First-principles data

formula; space group; theory; V/N [Å^3/atom]
CoNbNiZn; F-43m, No. 216; r2SCAN meta-GGA; 13.0
BaCuAl2; R3m; r2SCAN meta-GGA; 24.9
CoGaMgRh; F-43m, No. 216; r2SCAN meta-GGA; 13.4
Mg2Ir3Zn3; Amm2; r2SCAN meta-GGA; 14.9
Ag4Ca3Si2; C2/m, No. 12; r2SCAN meta-GGA; 22.6
PuCuIn5; P4/mmm; r2SCAN meta-GGA; 23.3
PrFe4Sb12; Im-3; r2SCAN meta-GGA; 22.8
CuNa5O2Te; P4/mmm, No. 123; r2SCAN meta-GGA; 20.4
Cs2SSe2Sn2; C2/m, No. 12; r2SCAN+rVV10; 34.3
CaPdCuAs2; I-4m2; r2SCAN meta-GGA; 18.3
C14H20N2O2S; P2_1, No. 4; r2SCAN+rVV10; 8.2
ScMgSn; P63/mmc; r2SCAN meta-GGA; 21.9
CrMnNb2; Fm-3m, No. 225; r2SCAN meta-GGA; 14.5
Sr2PdPt4In3; P-4m2; r2SCAN meta-GGA; 21.9
C3OSc8Se4; R-3m, No. 166; r2SCAN meta-GGA; 16.0
AtBrIn; Cm, No. 8; r2SCAN+rVV10; 40.2
C18H12ClCu2N4O2; Ama2, No. 40; r2SCAN+rVV10; 10.0
CePdSe3Y; Cmcm, No. 63; r2SCAN meta-GGA; 23.4
In3Ni2Ti3; P-62m, No. 189; r2SCAN meta-GGA; 16.7
Na3Y3IrO8; R-3m; r2SCAN meta-GGA; 13.9
PdPt2Te2; P-1, No. 2; r2SCAN meta-GGA; 20.1
AuPt2Sc5; Pbam, No. 55; r2SCAN meta-GGA; 20.1
Na2Rb3S6U; C2/m, No. 12; r2SCAN+rVV10; 27.5
Ca2Ge4Nb3; P2_1/c, No. 14; r2SCAN meta-GGA; 19.2